Computed values

| Compound | Space group | System | Functional | Remark | Result | experiment |
|---|---|---|---|---|---|---|
| orthorhombic MnZrSi | Pnma | FM state | PBEsol | - | cell volume per atom 15.0 Å3/atom | - |
| cubic AuLi3O | Pm-3m | - | PBE | - | Poisson's ratio from the Hill-averaged bulk and shear moduli 0.238; vL (polycrystal) 3.921 km s⁻¹; polycrystalline shear wave velocity 2.300 km s⁻¹; ΘD (elastic) 327.3 K | - |
| WC | P63mc | - | PET-MAD-S 1.6 (machine-learned potential) | - | B0 261 GPa | WC (WC-type (Bh), P-6m2): bulk modulus = 384 GPa (given as compressive modulus) |
| rhombohedral Ag3CuO2 | R-3m | - | PBEsol | - | formation energy per atom -0.15 eV/atom | - |
| trigonal ReZrS3Te | P3m1 | - | SCAN | doubtful: it includes the strain energy of another functional's geometry | formation energy per atom -0.64 eV/atom | - |
| titanium nitride | - | using the InN cell parameters | r2SCAN | - | density of states within about 0.2 eV of the Fermi energy 0.641 states/eV per atom; average band velocity magnitude at EF 5.105 10⁵ m/s; VRH shear modulus G 60.20 GPa; Young's modulus E in the Hill approximation 136.9 GPa; C11 87.42 GPa; C12 50.70 GPa | unstrained TiN (NaCl type, Fm-3m): Young's modulus = 390 GPa; unstrained TiN (cubic, Fm-3m): shear modulus = 192 GPa |
| Mg2Cd2HgSe5 | P3m1 | - | PBE | doubtful: the gap is so narrow that the bands may be inverted | mh* (harmonic average over directions) 0.171 m0 | - |
| hexagonal Al2SeS | P-6m2 | (0001) biaxial strain, ε = -2.25% | HSE06 | - | calculated Eg^dir 3.076 eV | - |
| hexagonal silicon diselenide | P6222 | - | LDA | - | me* 0.16 m0 | - |
| La3FeAl2O9 | P4/mmm | at 12 GPa | r2SCAN | doubtful: the k-mesh, or the interpolation on it, may be too coarse | maximum spin magnetic moment on a single atom 2.325 μ_B | - |
| Bi2RuFeO6 | R3 | +1% biaxial strain in the (0001) plane | PBEsol | - | Fermi-level density of states 0.559 states/eV per atom; maximum spin magnetic moment on a single atom 3.605 μ_B; strain energy 1.711 meV/atom; mean in-plane stress σ∥ (positive = tensile) 2.441 GPa | - |
| orthorhombic Cu3Ba2YO7 | - | -1% [100] uniaxial strain | WC | doubtful | density of states within about 0.4 eV of the Fermi energy 0.344 states/eV per atom | - |